First-principles data

HSE06 gives Ni incorporated on the Ir sublattice (site 2 of 3) in intermetallic CrIr5 (space group P4/mmm, tetragonal) (1 in every 45 substituted) a DOS within ~0.4 eV of E_F of 0.667 states/eV per atom. rev-vdW-DF2 predicts that a (100)-oriented RuCaAsF surface (space group P4/nmm, tetragonal) (t_film = 8.1 Å) (remark: doubtful: it includes the strain energy of another functional's geometry) has a surface energy σ of 1.40 J/m². r2SCAN predicts that a (100)-oriented intermetallic CaLa2Pd2 surface (space group P4/mbm, tetragonal) (t_film = 11.9 Å) has a DOS within ~0.2 eV of E_F of 0.944 states/eV per atom. HSE06 gives a (10-10)-oriented intermetallic Mg2MnNi3 surface (space group P63/mmc, hexagonal) (t_film = 12.7 Å) (remark: doubtful: it includes the strain energy of another functional's geometry) a surface energy σ of 1.33 J/m². r2SCAN gives a (100)-oriented intermetallic LaCoAl surface (space group Pbcm, orthorhombic) (t_film = 5.6 Å) a mean nearest-neighbor separation of 2.464 Å, a slab thickness d between the centres of the outermost atoms of 3.975 Å and a shortest interatomic distance of 2.429 Å. BEEF-vdW gives intermetallic CoNi (space group P-6m2, hexagonal) (remark: doubtful: it includes the strain energy of another functional's geometry) a heat of formation of 0.03 eV atom⁻¹. PET-OMat-S (machine-learned potential) gives intermetallic La5Ga2 (space group C2/c, monoclinic) (remark: doubtful: it relaxed to a cell whose proportions differ from the given one's by over 8%) a V/N of 32.1 Å³ per atom. PBEsol gives a (11-20)-oriented NiAs-type PdTe surface (t_film = 12.5 Å) a surface energy σ of 0.61 J/m². HSE06 gives the (110) surface of HfNbMn2 (space group Fm-3m) (6.5 Å film) a calculated band gap E_g of 0.00 eV. PBEsol predicts that ordered In0.5Al0.5S (space group C2/m, monoclinic) has an a of 10.35 Å, a cell parameter along the b axis of 5.792 Å, a c-axis length of 6.595 Å, a theoretical density of 3.467 g/cm3, a mean nearest-neighbor separation of 2.364 Å and a lattice angle β of the conventional cell of 93.26 deg. r2SCAN predicts that neutral H in an interstitial position in K2SiAs2 (space group Ibam, orthorhombic) (vs. pure elements, 30 atoms/cell) has an E_form of 1.46 eV. HSE06 gives a (010)-oriented Ni3Te2Se4 surface (space group C2/m, monoclinic) (t_film = 3.7 Å) a vacuum work function of 5.02 eV.